compound; symmetry; functional; result
SrMgRh; I4/mmm; r2SCAN; "Bader partial charge averaged over Sr sites 1.21 e; Bader partial charge averaged over Mg sites 1.39 e; Bader partial charge averaged over Rh sites -2.61 e"
Ti4Nb4Rh; No. 139; r2SCAN; "Bader partial charge averaged over Ti sites 0.90 e; Bader partial charge averaged over Nb sites -0.43 e; Bader partial charge averaged over Rh sites -1.86 e"